r²SCAN+rVV10 gives a stack of two PbAs$_2$Te$_4$ monolayers an interfacial normal stiffness of 28.6 GPa/nm, a shear stiffness of 15.5 GPa/nm and a vdW gap between facing atomic planes of 2.99 Å.
r²SCAN+rVV10 gives the hexagonal MoSe$_2$ (0001)/tetragonal BaTiO$_3$ (100) interface a separation work of 0.509 J/m^2, a minimum distance across the interface d$_{min}$ of 2.94 Å and an interface dipole of -0.373 eV.
r²SCAN+rVV10 gives Cmcm SrSn(010) on P3121 GaPO4(10-12) a minimum distance across the interface d$_{min}$ of 2.37 Å and an interface dipole of -5.08 eV.
r²SCAN+rVV10 gives the Ni (111)–VC (001) interface an ideal work of separation (W$_{sep}$) of 3.40 J/m^2, a min(W$_{sep}$, 2γ_metal) of 3.40 J/m^2, an angle of contact of 67.9 degrees and an interfacial spacing d of 1.72 Å.
r²SCAN+rVV10 with HSE06 band edges predicts that cubic TiC (100) on chalcopyrite-type CuPN$_2$ (101) (remark: this method failed a lab check: a barrier's change between two metals on one substrate) has a Schottky barrier height for electrons of 2.02 eV and a Schottky barrier height for holes of 1.27 eV.
r²SCAN+rVV10 predicts that the monoclinic Nb$_2$Se (001)/hexagonal MgB$_2$ (10$\bar{1}$1) interface has a separation work of 1.49 J/m^2, a minimum distance across the interface d$_{min}$ of 2.21 Å and a Φ(film) − Φ(substrate) of 0.0619 eV.
HSE06 + spin-orbit coupling predicts that Al0.0625Ga0.9375Sb/Al0.25Ga0.75Sb on InAs(001) has a band offset CBM(second layer) − CBM(first layer) of 0.164 eV, a band offset VBM(first layer) − VBM(second layer) of 0.0827 eV, a theoretical energy gap of the first layer of 0.652 eV and a theoretical energy gap of the second layer of 0.898 eV.
r²SCAN+rVV10 gives the Au (001)–YTaO$_4$ ($\bar{1}$11) interface (remark: this method failed a lab check: a work of adhesion's change between two substrates) an ideal work of separation (W$_{sep}$) of 0.680 J/m^2, a min(W$_{sep}$, 2γ_metal) of 0.675 J/m^2 and an angle of contact of 121 degrees.
r²SCAN+rVV10 gives the bcc Nb (110)/monoclinic Nb$_2$Se$_3$ (10$\bar{1}$) interface, coincidence cell 2 a separation work of 2.13 J/m^2, a minimum distance across the interface d$_{min}$ of 2.54 Å and a Φ(film) − Φ(substrate) of -0.149 eV.
r2SCAN predicts that the a-SiO$_2$–PtRh interface (remark: a learned potential made the glass) has an effective work function of 4.92 eV, a work function of the separated electrode of 5.12 eV and an unrelaxed work of separation of 0.406 J/m^2.
r²SCAN+rVV10 predicts that the cubic InSb (110)/cubic YNiBi (110) interface, coincidence cell 2 has a separation work of 1.33 J/m^2, a minimum distance across the interface d$_{min}$ of 2.54 Å and an interface dipole of 0.540 eV.
r2SCAN gives the (001) surface of FeSbTe (space group P21/c) a work function φ of 4.67 eV.
r²SCAN+rVV10 with HSE06 band edges predicts that R-3m NaYS2(10-11) on Pnma MoO3(100) has a band offset VBM(film) − VBM(substrate) of 2.59 eV and a band offset CBM(film) − CBM(substrate) of 2.56 eV.
r²SCAN+rVV10 gives the tetragonal BaTiO$_3$ (210)/SnSe (010) [Cmcm] interface a separation work of 0.892 J/m^2, a minimum distance across the interface d$_{min}$ of 2.13 Å and an interface dipole of -2.07 eV.
r²SCAN with HSE06 band edges predicts that Co3Al on amorphous HfO2 (remark: a learned potential made the glass; doubtful) has a Schottky barrier height for holes of 3.90 eV.
r²SCAN+rVV10 predicts that the hexagonal GaN (11$\bar{2}$0)/columbite MgNb$_2$O$_6$ (100) interface has a separation work of 1.51 J/m^2, a minimum distance across the interface d$_{min}$ of 2.01 Å and an interface dipole of 1.87 eV.